Simulation summary

Ti3SiN2 (space group P63/mmc), neutral Ti vacancy (3-fold site), 48-atom cell by DFT (r2SCAN) -> electronic DOS in a window of about ±0.4 eV centered on the Fermi energy 0.378 states/eV per atom
Sc<sub>6</sub>Te<sub>2</sub>Se (space group C2/m, monoclinic) by SG4 -> electronic DOS in a window of about ±0.4 eV centered on the Fermi energy 0.892 states/eV per atom
TlNaO<sub>2</sub>(101) surface (space group I4<sub>1</sub>/amd, tetragonal), 4.3 Å thin film by DFT (r2SCAN) -> E<sub>vac</sub> − E<sub>VBM</sub> 4.9 eV
Sc2Se3 (space group C2/c), neutral Se vacancy (site 2 of 2), 30-atom cell by r2SCAN+rVV10 (remark: doubtful: the moment doesn't fit the electron count, so bands are partly filled on this k-mesh) -> cell spin magnetic moment 1.079 μ_B, largest atomic spin magnetic moment 0.126 μ_B
ordered Mg<sub>0.8</sub>Cd<sub>0.2</sub>Te (space group R3m, rhombohedral), neutral vacancy on the tellurium sublattice (VTe) (site 3 of 5), 30-atom supercell, referenced to the pure elements by hybrid DFT (HSE06) -> formation energy 4.0 eV
W<sub>5</sub>Ta(100) surface (space group C2/m, monoclinic), 9.5 Å thin film by DFT (PBEsol) -> surface formation energy 4.4 J m-2
Mg3RhIn3 (space group P63/mmc), Zn substituting for In, 1 in 12 by WC -> electronic DOS in a window of about ±0.4 eV centered on the Fermi energy 0.369 states/eV per atom
Y<sub>5</sub>Sb<sub>3</sub> (space group P6<sub>3</sub>/mcm, hexagonal), lanthanum-on-yttrium substitution (LaY) (15-fold site), site fraction 1/20 by DFT (r2SCAN) -> energy of substitution 0.0 eV